Compound & Space group & Method & Remark & Heat of formation [eV atom⁻¹] \\
\hline
hexagonal Fe6SiGe2 & P-62m & BEEF-vdW & doubtful: it includes the strain energy of another functional's geometry & -0.14 \\
MoW3Pt8 & Immm & r²SCAN & - & -0.16 \\
cubic Y6LuGaO (yttrium lutetium gallium oxide) & F-43m & GGA-PBEsol & - & -0.73 \\
Mn4Co8Pb3Sb & Pm-3m & r²SCAN & - & 0.07 \\